DFT results

When NbAgCo2Ni2 in Imm2 is calculated with DFT-LDA (remark: doubtful), the excess enthalpy over a mechanical mixture of F-43m NbAgCo4 and F-43m NbAgNi4 is 8.817 meV/atom.